Calculated properties

Within r2SCAN, an In atom (bonded to 6 O; to 5 O without the defect; 3.30 Å from the defect) at interstitial H (charge -1; as H on metal; nearest metals Zn at 1.9 Å, In at 1.9 Å, In at 2.1 Å, In at 3.2 Å and In at 3.3 Å) in In-Ga-Zn oxide (amorphous, 2:2:1 metal atomic ratio) (remark: such values missed their lab check, which had only other elements; a learned potential made the glass; usually not the lowest form at this charge) is found to have a C_Q(¹¹⁵In) of -159 MHz and an electric-field-gradient (EFG) asymmetry η of 0.36.
An In atom (bonded to 5 O and 1 H; to 6 O without the defect; 2.03 Å from the defect) at an O vacancy holding one H (charge +1; as H on metal; the missing O was bonded to 4 In; nearest metals In at 2.0 Å, In at 2.2 Å, In at 2.8 Å, In at 3.0 Å and In at 3.6 Å) in non-crystalline In-Zn oxide of metal composition In:Zn = 5:1 was studied in HSE06 on r²SCAN geometries (remark: such values missed their lab check, which had only other elements; a learned potential made the glass), where its C_Q(¹¹⁵In) equals 68 MHz.